{"formula": "C₄HfMoSi₂", "sg": "P3m1", "xc": "DFT-HSE06", "average DOS within approximately ±0.2 eV of the Fermi level [states/eV per atom]": 0.149}
{"formula": "CoIr₂Mo", "sg": "Cmcm", "case": "-0.75% biaxial strain parallel to (001)", "xc": "DFT-r2SCAN", "average DOS within approximately ±0.2 eV of the Fermi level [states/eV per atom]": 0.837, "strain energy [meV/atom]": 3.250, "average in-plane normal stress (+ tensile, − compressive) [GPa]": -5.018}